Hf2TaS4Se2 (C2/m)
functional: r2SCAN+D3(BJ)
mean interlayer spacing ⟨d⟩: 6.055 Å

YAu₃ (Pmmn)
functional: PET-OMAD-S (machine-learned potential)
V/N: 19 Å³/atom

Hg₃Zn₃SeTe₅ (Pm), Cd(Hg) (site 2 of 3), 1 out of 6
functional: HSE06
ΔE_sub: -0.6 eV

MgTa4Rh5 (P4/mmm)
functional: r2SCAN
V/N: 16 Å³/atom

AgTlO₂ (R3̄m), (112̄0) surface plane, 5.1 Å thick
functional: r2SCAN
mean nearest-neighbour distance: 2.065 Å
slab thickness d between the centres of the outermost atoms: 3.418 Å
shortest interatomic distance: 2.033 Å

Ga8AsN7 (Fm-3m)
functional: r2SCAN
V/N: 11 Å³/atom

Ag₇Cu (P4/mmm)
functional: vdW-DF3-opt2
average DOS within approximately ±0.2 eV of the Fermi level: 0.275 states/eV per atom

PtSbSe (P3m1)
functional: r2SCAN+SOC
remark: doubtful: it includes the strain energy of another functional's geometry
formation energy: -0.4 eV atom⁻¹